{"formula": "SnCuCa", "sg": "No. 62", "case": "neutral V_{Sn}, 24-atom cell", "xc": "DFT (r2SCAN)", "mean radial displacement of the defect's first coordination shell (positive outward) [Å]": 0.042, "largest host-atom relaxation distance [Å]": 0.283}
{"formula": "CoTi₂ (100) surface", "sg": "No. 140", "case": "11.6 Å film", "lab value": "bulk CoTi2 (Fd-3m): band gap = 0 eV (a metal, no gap)", "xc": "DFT (PBEsol)", "computed E_g [eV]": 0.0}
{"formula": "HfV8W3", "sg": "P3m1", "case": "neutral Hf-on-V antisite (site 1 of 4), 36-atom cell", "xc": "DFT (r2SCAN)", "density of states N(E) averaged over approximately E_F ± 0.4 eV [states/eV per atom]": 0.670}
{"formula": "HfSSe", "sg": "No. 12", "case": "two-dimensional structure, 5 layers", "xc": "vdW-DF-cx", "electron affinity (EA) [eV]": 5.3}
{"formula": "Au₂MnMg (110) surface", "sg": "No. 123", "case": "11.3 Å film", "xc": "hybrid DFT (HSE06)", "remark": "doubtful: it includes the strain energy of another functional's geometry", "specific surface energy [J/m2]": 0.9}
{"formula": "La3Ag3Zn8", "sg": "C2/m", "case": "neutral La vacancy (site 2 of 2), 28-atom cell, from the pure elements", "xc": "optPBE-vdW", "remark": "doubtful: it includes the strain energy of another functional's geometry", "ΔE_f [eV]": 2.7}
{"formula": "Ru₂MgCaO₆", "sg": "No. 149", "xc": "HSEsol", "remark": "not the ground state; doubtful", "polycrystalline transverse sound velocity [km/s]": 3.301, "Debye temperature from elastic constants [K]": 482.5}
{"formula": "FeSO4F", "sg": "C2/c", "case": "N substituting for O (site 1 of 2), 1 in 16", "xc": "DFT (r2SCAN)", "remark": "not the ground state", "average nearest-neighbor distance at the doped site [Å]": 1.567, "relative change in volume per atom [%]": 2.346}